Computed values

Compound  Space group  System  Method  Remark  Result
monoclinic gallium(III) oxide  -  S-S pair (SO–SO), charge +1, spin 1/2, on the O site with 3 Ga at a mean 1.91 Å and the O site with 3 Ga at a mean 1.91 Å, about Ci symmetry, nucleus: Ga with 4 O at 1.83 to 1.86 Å, 4.77 Å from the atom with the most spin, mean of 2 alike  HSE06 hybrid DFT  this charge is never the stable one  net spin on the atom (in its Voronoi cell) 0.002 electrons; net s spin on the atom (in its PAW sphere) 0.001 electrons; net p spin on the atom (in its PAW sphere) 0.001 electrons; net d spin on the atom (in its PAW sphere) 0.001 electrons
a-Ga-Zn-O (cation ratio Ga:Zn = 5:1)  -  O atom (bonded to 3 Ga; 2.87 Å from the defect) (the lower in shift of 2 such) at an O vacancy holding one H (charge +1; as H on metal; the missing O was bonded to 3 Ga and 1 Zn; nearest metals Ga at 1.7 Å, Ga at 2.1 Å, Ga at 2.3 Å, Zn at 2.8 Å and Ga at 3.5 Å)  r2SCAN meta-GGA  not checked against measurements; a learned potential made the glass; without the cell's charged background, about 0.2 eV higher per unit of positive charge; with the core hole its sign may differ  initial-state O 1s binding-energy shift (relative to its element's mean in the defect-free film) 0.19 eV; initial-state O 1s binding-energy shift (relative to the same atom without the defect) -0.01 eV
Si(100)-(2×1), with one NH2 and one H on each dimer, and every NH2 on the same side of the row  -  surface Si atom (bonded to N and 2 Si, and to O of the adsorbate; 1.6 Å below the adsorbate-free surface's top heavy atom) beside reacted HCOOH (inserted into a surface Si-Si bond), coverage 0.85 per nm²  r2SCAN on r2SCAN+rVV10 geometries  other products may be lower  Bader charge of Si (ground state) 1.60 e; Bader charge of Si (with the core hole, counting its charge) 0.79 e
ZrSiO<sub>4</sub> (zirconium silicate)  I4<sub>1</sub>/amd  F-for-O substitution (FO), M<sub>tot</sub> = 0 μ_B at q = +1, M<sub>tot</sub> = 1 μ_B at q = 0  r2SCAN meta-GGA  one charge is never the lowest (negative U); from an extrapolated curve; such barriers missed their lab check, and real ones can be far lower  classical capture barrier from the configuration-coordinate curves (electron capture at charge +1) 0.06 eV; Marcus capture barrier (electron capture at charge +1) 0.07 eV
TiSi<sub>2</sub> (titanium disilicide)  Cmcm  Zn impurity, chemical potentials bounded by the elemental phases or spontaneous vacancy formation, competing compounds not considered  optB86b-vdW on r2SCAN geometries  not checked against measurements  equilibrium activation energy of diffusion as an interstitial, from its most stable site (Ti-rich) 5.85 eV; equilibrium activation energy of diffusion as an interstitial, from its most stable site (Si-rich) 5.00 eV
regular Si-Si bond with 2 added Cl in the interfacial region of nitrided SiO<sub>2</sub> on Si(001)  -  Si side of interface 1, d = 1.2 Å  HSE06 hybrid DFT  one site in one model; the defect moves or rebonds away from this site  net spin moment (charge state +2) 0.00 μB
bare RuAl(110)  -  C atom (bonded to H and 2 C, and to Ru and Al of the surface) of intact adsorbed CoCp2, coverage 1.00 per nm²  r2SCAN+rVV10  partly dissociated, with a bond stretched by over 18%; may be in another magnetic state; at best metastable, as a reacted form is lower  bond length C-H 1.09 Å; shortest bond length C-C 1.45 Å; longest bond length C-C 1.50 Å; bond length C-Ru (to the surface) 2.30 Å; bond length C-Al (to the surface) 2.31 Å; height above the adsorbate-free surface's top heavy atom 2.0 Å
perovskite SrTiO<sub>3</sub>:In,Nb (1 In_Ti + 1 Nb_Ti per 8 f.u.)  -  relaxed to zero stress, lowest-energy configuration sampled, SG P1  DFT (PBEsol)  not checked against measurements  lowest zone-center optical phonon (40-atom cell, no LO-TO splitting) 41 cm-1; highest zone-center optical phonon (40-atom cell, no LO-TO splitting) 822 cm-1